Computed values

Task: estimate the r2SCAN+rVV10 result for VThLaN4 (space group No. 4).
Answer: magnetization M 0.0 Bohr magnetons per atom

Q: What does r2SCAN+U+rVV10 give for CoY5CaI10 (space group No. 1)?
A: The magnetization M is 0.0 Bohr magnetons per atom.